free-standing (-101) slab of monoclinic (P21/c) Hf0.5Zr0.5O2 with 8 cation layers, alternating Hf/Zr planes, under -3% in-plane biaxial strain, no adsorbates
functional: r2SCAN+rVV10
remark: not checked against measurements; the k-mesh can miss a band edge
ionisation energy (mean of both faces): 6.65 eV
electron affinity (mean of both faces): 2.47 eV
calculated band gap (counting any surface states): 4.18 eV

free-standing rutile (P42/mnm) GeO2(101) slab with 6 cation layers, 2×1 supercell, 1 H2O adsorbed on each surface per 46 Å² cell
functional: r2SCAN+rVV10
remark: not checked against measurements; sensitive to the arrangement of H; the k-mesh can miss a band edge
ionisation energy (mean of both faces): 7.80 eV
electron affinity (mean of both faces): 5.66 eV
calculated band gap (counting any surface states): 2.14 eV